DFT results

NbW3Se6Te2 (Pm), Mo substituting for W (site 1 of 3), 1 in 6
functional: optB88-vdW
remark: doubtful: it includes the strain energy of another functional's geometry
substitution energy: -0.40 eV

Ta4In (C2/m), (100) surface, 20.3 Å film
functional: DFT (PBEsol)
work function Φ: 4.42 eV

AgPt$_{12}$Mg$_{3}$ (P4/mmm), $\mathrm{v_{Pt}}^{×}$ defect (site 2 of 5), periodic cell with 32 atoms
functional: r²SCAN+SOC
mean density of states in a window of roughly ±0.4 eV centred on E$_{F}$: 0.749 states/eV per atom

Nb2Te3 (P21/m)
functional: r²SCAN+D3(BJ)-ATM
theoretical band gap: 0.00 eV